Calculated properties

In2S (Cmcm) | r²SCAN | formation enthalpy -0.43 eV per atom